DFT results

1. Li3Au3Zn2 (Immm): r²SCAN ωp 6.67 eV, root-mean-square Fermi velocity 10.4 ×10⁵ m/s, electrical resistivity times electron MFP 12.4 ×10⁻¹⁶ Ω m², min. plasma freq. 6.14 eV, plasma frequency along the direction where it is highest 7.13 eV, resistivity–mean free path product along the best axis 11.3 ×10⁻¹⁶ Ω m²
2. ZnGa7Al4 (P-1): r²SCAN ωp 10.23 eV, root-mean-square Fermi velocity 13.7 ×10⁵ m/s, electrical resistivity times electron MFP 6.87 ×10⁻¹⁶ Ω m², min. plasma freq. 9.75 eV, plasma frequency along the direction where it is highest 10.64 eV, resistivity–mean free path product along the best axis 6.40 ×10⁻¹⁶ Ω m²
3. AlInAg2La4 (R-3m, #166): r²SCAN ωp 2.43 eV, root-mean-square Fermi velocity 2.90 ×10⁵ m/s, electrical resistivity times electron MFP 29.3 ×10⁻¹⁶ Ω m², min. plasma freq. 2.35 eV, plasma frequency along the direction where it is highest 2.46 eV, resistivity–mean free path product along the best axis 27.9 ×10⁻¹⁶ Ω m²
4. Ni6NbZr (P-6m2, #187): r²SCAN ωp 2.92 eV, root-mean-square Fermi velocity 2.80 ×10⁵ m/s, electrical resistivity times electron MFP 19.0 ×10⁻¹⁶ Ω m², min. plasma freq. 2.63 eV, plasma frequency along the direction where it is highest 3.41 eV, resistivity–mean free path product along the best axis 11.4 ×10⁻¹⁶ Ω m²
5. Au4Ba7O (C2/m, #12): r²SCAN ωp 2.27 eV, root-mean-square Fermi velocity 3.18 ×10⁵ m/s, electrical resistivity times electron MFP 32.4 ×10⁻¹⁶ Ω m², min. plasma freq. 1.86 eV, plasma frequency along the direction where it is highest 2.61 eV, resistivity–mean free path product along the best axis 24.8 ×10⁻¹⁶ Ω m²
6. CaPd2GaGe (P4/nmm): r²SCAN ωp 5.51 eV, root-mean-square Fermi velocity 6.58 ×10⁵ m/s, electrical resistivity times electron MFP 11.0 ×10⁻¹⁶ Ω m², min. plasma freq. 4.68 eV, plasma frequency along the direction where it is highest 5.89 eV, resistivity–mean free path product along the best axis 9.26 ×10⁻¹⁶ Ω m²
7. Au4Cu3Mg (Pmma, #51): r²SCAN ωp 6.94 eV, root-mean-square Fermi velocity 10.2 ×10⁵ m/s, electrical resistivity times electron MFP 10.9 ×10⁻¹⁶ Ω m², min. plasma freq. 6.80 eV, plasma frequency along the direction where it is highest 7.11 eV, resistivity–mean free path product along the best axis 10.2 ×10⁻¹⁶ Ω m²
8. Ag2LaCa (P4/mmm, #123): r²SCAN ωp 4.80 eV, root-mean-square Fermi velocity 5.29 ×10⁵ m/s, electrical resistivity times electron MFP 12.0 ×10⁻¹⁶ Ω m², min. plasma freq. 4.63 eV, plasma frequency along the direction where it is highest 5.12 eV, resistivity–mean free path product along the best axis 11.0 ×10⁻¹⁶ Ω m²